Crystal, Space group, Case, Theory, Local moment on the solute [μB], Change in the total moment from the defect [μB]
cubic cobalt (Co), Fm-3m, substitutional Au dopant (Au_Co), RPBE, 0.1, -2.1